Simulation summary

At the rev-vdW-DF2 level, the solid-to-gas transition of W<sub>2</sub>(O<sub>2</sub>CCF<sub>3</sub>)<sub>4</sub> (molecules joined by long bonds, space group P-1, 1 formula unit per primitive cell, hypothetical packing copied from the Mo analogue) (remark: this method missed its lab check on differences between like compounds; this functional's sublimation energies depend on the pseudopotentials) shows a sublimation energy at 0 K without ZPE of 127.4 kJ mol⁻¹, an enthalpy of sublimation at 298 K of 120.6 kJ mol⁻¹, a rigid-molecule static sublimation energy (in-crystal molecular geometry) of 134.4 kJ mol⁻¹ and a single-molecule energy change on optimisation in vacuo from the solid-state geometry of -7.1 kJ mol⁻¹. According to rev-vdW-DF2, solid Zn(C4H11NO)(acac)2 (C4H11NO has SMILES CN(C)CCO) (molecular crystal, sp. gr. P-1, Z(primitive) = 2) (remark: this method missed its lab check on differences between like compounds; this functional's sublimation energies depend on the pseudopotentials) has a sublimation energy at 0 K without ZPE of 148.6 kJ mol⁻¹, a ΔH<sub>sub</sub>(298 K) estimated as ΔE<sub>static</sub> − 2RT of 143.7 kJ mol⁻¹, a rigid-molecule static sublimation energy (in-crystal molecular geometry) of 183.4 kJ mol⁻¹ and a single-molecule energy change on optimisation in vacuo from the solid-state geometry of -34.8 kJ mol⁻¹. According to rev-vdW-DF2, solid Ga(iPr-guan)(NMe2)2 (molecular crystal, sp. gr. P21/c, Z(primitive) = 4) (remark: this method missed its lab check on differences between like compounds; this functional's sublimation energies depend on the pseudopotentials) has a sublimation energy at 0 K without ZPE of 116.2 kJ mol⁻¹, a ΔH<sub>sub</sub>(298 K) estimated as ΔE<sub>static</sub> − 2RT of 111.2 kJ mol⁻¹, a rigid-molecule static sublimation energy (in-crystal molecular geometry) of 122.8 kJ mol⁻¹ and a single-molecule energy change on optimisation in vacuo from the solid-state geometry of -6.6 kJ mol⁻¹. At the r²SCAN-D4//rev-vdW-DF2 level, solid Ti(C14H18Si2)(NEt2)2 (C14H18Si2 has SMILES C[Si]1(C)c2ccc[c-]2[Si](C)(C)c2ccc[c-]21) (molecular crystal, P21/c symmetry, primitive-cell Z = 4, hypothetical structure with the Zr analogue as template) (remark: the same calculation in rev-vdW-DF2 missed its lab check on differences between like compounds; the molecule's bonding changes as it leaves the crystal) shows a sublimation energy at 0 K without ZPE of 97.8 kJ mol⁻¹, a ΔH<sub>sub</sub>(298 K) estimated as ΔE<sub>static</sub> − 2RT of 92.9 kJ mol⁻¹ and a ΔE<sub>disp</sub> (D4 part of the static sublimation energy) of 92.7 kJ mol⁻¹. According to r²SCAN+rVV10//rev-vdW-DF2, solid Hf(mmp)2(OtBu)2 (molecular crystal, space group P212121, 4 formula units per primitive cell, an ordered model of a disordered crystal) (remark: the same calculation in rev-vdW-DF2 missed its lab check on differences between like compounds) has a sublimation energy at 0 K without ZPE of 135.4 kJ mol⁻¹ and a ΔH<sub>sub</sub>(298 K) estimated as ΔE<sub>static</sub> − 2RT of 130.4 kJ mol⁻¹. At the r²SCAN+rVV10//rev-vdW-DF2 level, solid Si3O3Cl6 (SMILES Cl[Si]1(Cl)O[Si](Cl)(Cl)O[Si](Cl)(Cl)O1) (molecular crystal, space group P-1, 2 formula units per primitive cell) (remark: the same calculation in rev-vdW-DF2 missed its lab check on differences between like compounds) shows a sublimation energy at 0 K without ZPE of 82.6 kJ mol⁻¹ and an enthalpy of sublimation at 298 K of 77.9 kJ mol⁻¹. According to r²SCAN-D4//rev-vdW-DF2, solid Nb(acac)(OMe)4 (molecular crystal, space group Pbca, 8 formula units per primitive cell, hypothetical packing copied from the Ta analogue) (remark: the same calculation in rev-vdW-DF2 missed its lab check on differences between like compounds) has a sublimation energy at 0 K without ZPE of 117.0 kJ mol⁻¹, a ΔH<sub>sub</sub>(298 K) estimated as ΔE<sub>static</sub> − 2RT of 112.0 kJ mol⁻¹ and a ΔE<sub>disp</sub> (D4 part of the static sublimation energy) of 61.3 kJ mol⁻¹. At the r²SCAN-D4//rev-vdW-DF2 level, solid Ti(C8H9)(C7H7) (C8H9 has SMILES C=CCc1ccc[cH-]1, C7H7 has SMILES C1=CC=C[CH-]C=C1) (molecular crystal (hypothetical), prototype: Zr analogue, space group: P21/c, f.u. per primitive cell: 4, disorder: approximated by an ordered model) (remark: the same calculation in rev-vdW-DF2 missed its lab check on differences between like compounds) shows a sublimation energy at 0 K without ZPE of 99.9 kJ mol⁻¹, a ΔH<sub>sub</sub>(298 K) estimated as ΔE<sub>static</sub> − 2RT of 94.9 kJ mol⁻¹ and a ΔE<sub>disp</sub> (D4 part of the static sublimation energy) of 61.5 kJ mol⁻¹. According to PBE0-D4//rev-vdW-DF2, the sublimation 1/2 In2(C7H10F6NO2)2(Me)4(s) → InC9F6H16NO2(g) (C7H10F6NO2 has SMILES COCCNCC([O-])(C(F)(F)F)C(F)(F)F) (molecular crystal, space group P21/c, 2 formula units per primitive cell) (remark: the same calculation in rev-vdW-DF2 missed its lab check on differences between like compounds) has a sublimation energy at 0 K without ZPE of 120.4 kJ mol⁻¹ and an enthalpy of sublimation at 298 K of 113.2 kJ mol⁻¹. According to PBE0-D4//rev-vdW-DF2, solid C4H9F3Ge (SMILES [CH3][Ge]([CH3])([CH3])[C](F)(F)F) (molecular crystal, P21/m symmetry, primitive-cell Z = 2, hypothetical structure with the Si analogue as template) (remark: the same calculation in rev-vdW-DF2 missed its lab check on differences between like compounds) has a sublimation energy at 0 K without ZPE of 49.7 kJ mol⁻¹, an enthalpy of sublimation at 298 K of 44.4 kJ mol⁻¹ and a ΔE<sub>disp</sub> (D4 part of the static sublimation energy) of 46.8 kJ mol⁻¹. According to rev-vdW-DF2, the sublimation Ru2(C5H4Me)2(CO)4(s) → Ru2(C5H4Me)2(CO)4(g) (molecular crystal, sp. gr. P21/c, Z(primitive) = 2) (remark: this method missed its lab check on differences between like compounds; this functional's sublimation energies depend on the pseudopotentials) has a sublimation energy at 0 K without ZPE of 133.5 kJ mol⁻¹, a ΔH<sub>sub</sub>(298 K) estimated as ΔE<sub>static</sub> − 2RT of 128.5 kJ mol⁻¹, a rigid-molecule static sublimation energy (in-crystal molecular geometry) of 139.4 kJ mol⁻¹ and a single-molecule energy change on optimisation in vacuo from the solid-state geometry of -5.9 kJ mol⁻¹. At the r²SCAN-D4//rev-vdW-DF2 level, the sublimation 1/2 Ti2(C10H15N)2(NMe2)4(s) → TiC14H27N3(g) (C10H15N has SMILES [N-2]C12CC3CC(CC(C3)C1)C2) (molecular crystal, sp. gr. P21/c, Z(primitive) = 2) (remark: the same calculation in rev-vdW-DF2 missed its lab check on differences between like compounds) shows a sublimation energy at 0 K without ZPE of 289.4 kJ mol⁻¹ and a ΔH<sub>sub</sub>(298 K) estimated as ΔE<sub>static</sub> − 2RT of 284.5 kJ mol⁻¹. According to r²SCAN+rVV10//rev-vdW-DF2, solid Ti(C15H27Si)2 (C15H27Si has SMILES Cc1c(C)c([Si](C)(C)C(C)(C)C)[c-](C)c1C) (ordered model of a disordered molecular solid, P21/c symmetry, primitive-cell Z = 2) (remark: the same calculation in rev-vdW-DF2 missed its lab check on differences between like compounds) has a sublimation energy at 0 K without ZPE of 166.7 kJ mol⁻¹ and a ΔH<sub>sub</sub>(298 K) estimated as ΔE<sub>static</sub> − 2RT of 161.7 kJ mol⁻¹. According to r²SCAN+rVV10//rev-vdW-DF2, solid Cu(C15H21N2)2 (C15H21N2 has SMILES CN=C(C=C(C)[N-]CC(C)C)c1ccccc1) (molecular crystal, sp. gr. C2/c, Z(primitive) = 2) (remark: the same calculation in rev-vdW-DF2 missed its lab check on differences between like compounds) has a sublimation energy at 0 K without ZPE of 186.3 kJ mol⁻¹ and an enthalpy of sublimation at 298 K of 179.7 kJ mol⁻¹. According to r²SCAN+rVV10//rev-vdW-DF2, solid C8H12GeO8 (SMILES CC(=O)[O][Ge]([O]C(C)=O)([O]C(C)=O)[O]C(C)=O) (molecular crystal, space group P-421c, 2 formula units per primitive cell, hypothetical packing copied from the Si analogue) (remark: the same calculation in rev-vdW-DF2 missed its lab check on differences between like compounds) has a sublimation energy at 0 K without ZPE of 121.8 kJ mol⁻¹ and an enthalpy of sublimation at 298 K of 116.2 kJ mol⁻¹. According to PBE0-D4//rev-vdW-DF2, the sublimation 1/2 Ga2(tBu)4(C2H4N)2(s) → GaC10H22N(g) (C2H4N has SMILES [CH-]=NC) (molecular crystal, sp. gr. P21/c, Z(primitive) = 2) (remark: the same calculation in rev-vdW-DF2 missed its lab check on differences between like compounds) has a sublimation energy at 0 K without ZPE of 182.3 kJ mol⁻¹ and a ΔH<sub>sub</sub>(298 K) estimated as ΔE<sub>static</sub> − 2RT of 177.3 kJ mol⁻¹.